- alpha-quartz SiO2 (P3221), point defect Cd_Si, in its lowest form at each charge: DD-r2SCAN (remark: a doubtful state; not checked against measurements) transition level above valence band (0/-1) 4.17 eV
- alpha-Al2O3, point defect Os_Al, net spin 1 μB at charge -4 and 2 μB at charge -5, in a metastable form at charge -4: HISS (remark: one charge is never the lowest (negative U); the same atoms are lower as another defect; an unsure charge correction; this method missed its lab check) transition level above valence band (-4/-5) 7.29 eV, transition level below conduction band (-4/-5) 2.15 eV
- monoclinic Ga2O3, point defect Fe_Ga, on the Ga site with 6 O neighbours at a mean 2.00 Å, net spin 5 μB at charge 0 and 4 μB at charge -1: HISS (remark: this level is far from its measurements; this method missed its lab check) transition level above valence band (0/-1) 4.07 eV, transition level below conduction band (0/-1) 1.32 eV [experiment: Ga2O3 (β, C2/m): defect level below the conduction band 0.8 eV (single crystal, for Fe, acceptor, Fe on Ga site, E2 electron trap, approximate)]
- zinc-blende InAs (F-43m), Ir on In's site: DD-RSH-CAM (remark: spin-orbit coupling matters here, and is left out; a less sure level; less sure for a partly filled d or f shell; this method missed its lab check) transition level above valence band (+1/0) 0.43 eV, transition level below conduction band (+1/0) 0.10 eV
- Al7BN8 (Cm), point defect Mo_Al, an ordered alloy, on the 4b site with 4 N neighbours at a mean 1.90 Å: HSE (remark: less sure for a partly filled d or f shell; a charge may not be stable; the host's gap may be too narrow) transition level above valence band (0/-1) 3.86 eV, transition level below conduction band (0/-1) 1.19 eV, transition level above valence band (-1/-2) 4.04 eV, transition level below conduction band (-1/-2) 1.02 eV
- platinum vacancy in free-standing single-layer 1T-PtSe2: r2SCAN+rVV10+SOC (remark: an unsure charge correction; such values missed their lab check) transition level above valence band (-1/-2) 1.96 eV, transition level below conduction band (-1/-2) -0.57 eV, transition level relative to the vacuum level (-1/-2) -3.79 eV
- 3C-SiC, point defect Na_i: HSE06 + a hydrogenic model with r2SCAN's band mass (remark: a lower state may be missing; this method missed its lab check) transition level above valence band (+1/0) 2.19 eV, transition level below conduction band (+1/0) 0.04 eV
- β-Si3N4, nearest-neighbor Mg_Si–O_i pair, in its lowest form at each charge: DD-r2SCAN (remark: not checked against measurements) transition level above valence band (-1/-2) 2.27 eV, pressure coefficient of the transition level's height above the valence band (-1/-2) -7 meV/GPa, pressure coefficient of the transition level's depth below the conduction band (-1/-2) 21 meV/GPa
- zinc blende InP (F-43m), point defect Sb_In: G₀W₀@r2SCAN + r2SCAN+rVV10 relaxation energies (remark: not converged with the cell's size; not checked against measurements) transition level above valence band (+2/+1) 0.81 eV, transition level above valence band (+1/0) 1.18 eV
- alpha-As2Te3 (C2/m), point defect Si_i: HSE (remark: a lower state may be missing; spin-orbit coupling matters here, and is left out; a charge may not be stable; this method missed its lab check) transition level above valence band (+4/+2) 0.11 eV, transition level below conduction band (+4/+2) 0.65 eV
- W on the S sublattice in 2D Janus WSSe (2H, free-standing monolayer): r2SCAN+rVV10+SOC (remark: such values missed their lab check) transition level above valence band (+2/+1) -0.81 eV, transition level below conduction band (+2/+1) 2.39 eV, transition level relative to the vacuum level (+2/+1) -6.24 eV, transition level above valence band (+1/0) 0.42 eV, transition level below conduction band (+1/0) 1.16 eV, transition level relative to the vacuum level (+1/0) -5.01 eV
- rhombohedral AlF3, point defect Ti_i: r2SCAN with HSE06 band edges (remark: a lower state may be missing; the guest may have taken a host atom's site; less sure for a partly filled d or f shell; an unsure finite-size correction; the carriers may be the host's own; a charge may not be stable; the host's gap may be too narrow) transition level above valence band (+4/+3) 1.59 eV, transition level below conduction band (+4/+3) 8.92 eV
- C (Fd-3m), point defect B_i: r2SCAN with HSE06 band edges (remark: a lower state may be missing; the guest may have taken a host atom's site; the host's gap may be too narrow) transition level above valence band (+1/0) 1.33 eV, transition level below conduction band (+1/0) 3.97 eV
- bixbyite In2O3, point defect C_O: HSE (remark: a charge may not be stable; the host's gap may be too narrow) transition level above valence band (+4/+3) 2.36 eV, transition level below conduction band (+4/+3) 0.24 eV, transition level above valence band (+3/+2) 2.37 eV, transition level below conduction band (+3/+2) 0.23 eV
- Hf_W with adjacent adsorbed H in monolayer 2H-WSe2 without substrate: r2SCAN+rVV10 (remark: the same atoms are lower as another defect; such values missed their lab check) transition level above valence band (0/-1) 0.55 eV, transition level below conduction band (0/-1) 1.16 eV, transition level relative to the vacuum level (0/-1) -4.80 eV
- ferroelectric orthorhombic HfO2, point defect Ti_Hf, in its lowest form at each charge: r²SCAN (remark: not checked against measurements) transition level above valence band (-1/-2) 4.36 eV, pressure coefficient of the transition level's height above the valence band (-1/-2) 30 meV/GPa, pressure coefficient of the transition level's depth below the conduction band (-1/-2) -19 meV/GPa
- zinc blende GaAs, point defect K_Ga: HSE (remark: not converged with the cell's size; spin-orbit coupling matters here, and is left out; a charge may not be stable) transition level above valence band (0/-1) 0.52 eV, transition level below conduction band (0/-1) 0.84 eV
- interstitial oxygen in low-density amorphous InGaZnO4 (5.24 g/cm³), at a site where it rests at charge 0 as a peroxide ion, with O bonded to Ga at 1.87 Å, Zn at 2.11 Å, and O bonded to Ga at 1.91 Å, In at 2.54 Å: r²SCAN (remark: a learned potential made the glass; not checked against measurements, and a related check on crystals missed; one site in one model) transition level above valence band (0/-2) 0.40 eV
- O interstitial in 4:2:3 (In:Ga:Zn) amorphous In-Ga-Zn oxide, at a site where it rests at charge 0 as a peroxide ion, with O bonded to Ga at 1.96 Å, Zn at 2.07 Å, and O bonded to Zn at 2.19 Å, In at 2.29 Å, In at 2.37 Å: r²SCAN (remark: a learned potential made the glass; not checked against measurements, and a related check on crystals missed; one site in one model) transition level above valence band (0/-2) 0.81 eV
- diamond cubic Si (Fd-3m), vacancy of Si next to interstitial H, net spin 0 μB at charge +1 and 1 μB at charge 0: HSE transition level above valence band (+1/0) 0.19 eV, transition level below conduction band (+1/0) 0.95 eV
- ZrO2 (Pca21), Re on Zr's site: G₀W₀@r2SCAN + r2SCAN relaxation energies (remark: spin-orbit coupling matters here, and is left out; less sure for a partly filled d or f shell; the host's gap may be too narrow; not converged with the cell's size; not checked against measurements) transition level above valence band (+3/+2) 1.59 eV
- h-BN, point defect Rh_B: r2SCAN+rVV10 with HSE06 band edges (remark: less sure for a partly filled d or f shell; the host's gap may be too narrow) transition level above valence band (+1/0) 1.39 eV, transition level below conduction band (+1/0) 4.12 eV, transition level above valence band (0/-1) 3.77 eV, transition level below conduction band (0/-1) 1.74 eV, transition level above valence band (-1/-2) 4.74 eV, transition level below conduction band (-1/-2) 0.77 eV
- ordered ZnSe0.25S0.75 (P-43m), point defect Sb_Se, an ordered alloy: DD-RSH-CAM (remark: an unsure finite-size correction; this method missed its lab check) transition level above valence band (+5/+1) 0.56 eV, transition level below conduction band (+5/+1) 3.14 eV
- HfSiO4 (I41/amd), nearest-neighbor P_Si–H_i pair, in its lowest form at each charge: DD-r2SCAN (remark: not checked against measurements) transition level above valence band (0/-2) 6.96 eV, pressure coefficient of the transition level's height above the valence band (0/-2) 22 meV/GPa, pressure coefficient of the transition level's depth below the conduction band (0/-2) 3 meV/GPa